Computed values

CdSn2I4Br2 in C2/m, no. 12 was studied in rVV10 (remark: doubtful: the cell and its end members may not have kept one structure), where its energy of mixing from CdSn2I6 and CdSn2Br6 in the C2/m structure equals 4.984 meV/atom.